Calculated properties

Calculations on the reaction P(SiH3)3(g) → P(SiH3)2* + SiH3* (dissociative adsorption; the two halves go to facing atoms of two dimer rows) at whichever two nearby dimer atoms give the lowest path (bare Ge and bare Ge) on clean Ge(001)-(2×1) (in-plane supercell area 2.56 nm²) with r2SCAN+rVV10 yield a TS distance between the P and Ge atoms that become bonded of 2.38 Å, a TS distance between the Si and Ge atoms that become bonded of 2.49 Å, a transition-state interatomic distance of the P–Si bond broken in the reaction of 2.70 Å and a lower bound on ν_imag at the transition state of 50 cm^-1.